Simulation summary

orthorhombic TiZr2TaSi4 (Pmm2), ε_[010] = +0.8%, uniaxial | PET-OMAD-S (machine-learned potential) | elastic strain energy: 0.473 meV/atom | tension-positive uniaxial stress: 1.208 GPa
trigonal MgMn5S3Se3 (P3m1), -3% isotropic strain within the (10-10) plane | MACE-MPA-0 (machine-learned potential) | elastic strain energy: 7.620 meV/atom | half-trace of the in-plane stress tensor (compression negative): -1.643 GPa
Mg3ZnO4 (R3m), +1% biaxial strain in the (0001) plane | GGA-PBE | elastic strain energy: 1.987 meV/atom | half-trace of the in-plane stress tensor (compression negative): 3.481 GPa
HgZnCl4, two-dimensional (2D) nanosheet, +3% in-plane uniaxial strain perpendicular to the shortest lattice vector, other dimensions fixed | MACE-MPA-0+D3(BJ) (machine-learned potential) | elastic strain energy: 3.130 meV/atom | uniaxial stress (tension positive): 0.765 N/m
Pt2Pd2GeSi3 (Pm), -1% biaxial strain in the (001) plane | PET-OMAD-S (machine-learned potential) | elastic strain energy: 2.007 meV/atom | half-trace of the in-plane stress tensor (compression negative): -2.114 GPa
wolframite-type MgWO4 (P2/c), -3% isotropic strain within the (010) plane | r²SCAN | elastic strain energy: 19.23 meV/atom | half-trace of the in-plane stress tensor (compression negative): -9.299 GPa
monoclinic ZrTiO4 (C2/m), -1% isotropic strain within the (001) plane | rigid-ion Morse (force field) | elastic strain energy: 3.000 meV/atom | half-trace of the in-plane stress tensor (compression negative): -3.803 GPa
antiperovskite Ca3PbO, uniaxial [110] strain of +2%, laterally clamped | GGA-PBEsol | elastic strain energy: 3.150 meV/atom | tension-positive uniaxial stress: 2.302 GPa
ilmenite-type MgSiO3, -1% isotropic strain within the (0001) plane | GGA-PBE | elastic strain energy: 3.204 meV/atom | half-trace of the in-plane stress tensor (compression negative): -5.418 GPa
monoclinic InGa3P4 (Cm), +3.6% isotropic strain within the (100) plane | GFN1-xTB (tight binding) | elastic strain energy: 25.54 meV/atom | half-trace of the in-plane stress tensor (compression negative): 4.656 GPa
tetragonal MgV2O4 (I41/amd), +1% isotropic strain within the (001) plane | CHGNet 0.3.0 (machine-learned potential) | elastic strain energy: 0.250 meV/atom | half-trace of the in-plane stress tensor (compression negative): 0.299 GPa
MnPt2CoB2 (Cm), +3.6% biaxial strain in the (001) plane, other dimensions held | SevenNet-l3i5 (machine-learned potential) | elastic strain energy: 32.12 meV/atom | half-trace of the in-plane stress tensor (compression negative): 10.98 GPa